Calculated properties

When the (101) surface of tetragonal TlInSe2 in I4/mcm (7.8 Å film) is calculated with PBEsol, the CBM depth below vacuum is 3.66 eV.